Calculated properties

With r²SCAN, we obtain for Ti<sub>2</sub>HfC [No. 194] a volume per atom of 15.3 Å^3/atom.
Calculations on GeSi6C [R3m] (at 15 GPa) with GFN1-xTB (tight binding) yield a volume per atom of 17.6 Å^3/atom.